Within r2SCAN+rVV10//rev-vdW-DF2, the reaction H2* → 2 H* on Mo(110) precovered with 4.5 N(CH3)2 per nm² (1.12 nm² cell) (remark: the same calculation in rev-vdW-DF2 missed its lab check on clean surfaces' barriers; the layer rearranges into a higher form than its reference, and a lower one may exist; no saddle, as the path falls straight to the products; the top lies below the separated reactants or products) is found to have an energy of the proposed path's top above the separately adsorbed products of 1.51 eV and an energy of the proposed path's top relative to the gas-phase reactant of -0.16 eV.
the reaction O3* → O2* + O* on Ru(0001) precovered with 1.9 (Cp) per nm² (1.59 nm² cell) was studied in rev-vdW-DF2 (remark: this method missed its lab check on clean surfaces' barriers; an adsorbed state may be short-lived; no saddle, as the path falls straight to the products; a reactant or product has no intact minimum), where its energy of the proposed path's top above the separately adsorbed products equals 2.95 eV.